First-principles data

Crystal  Case  Method  Remark  Energy relative to the antipolar Pbca phase [meV per formula unit]
tetragonal (P42/nmc) ZrO2 with Si on 9.38% of the cation sites  stress-free, one quasi-random Zr29Si3O64 cell  LDA  the same calculation in r2SCAN+rVV10 missed its lab check  -111.7
P42/nmc tetragonal Hf0.5Zr0.5O2 containing 37.5% cerium on the metal sites  relaxed lattice parameters and positions (zero stress), one Ce12Hf10Zr10O64 SQS, no configurational averaging  HSE06 on r²SCAN+rVV10 geometries  the same calculation in r2SCAN+rVV10 missed its lab check  -19.6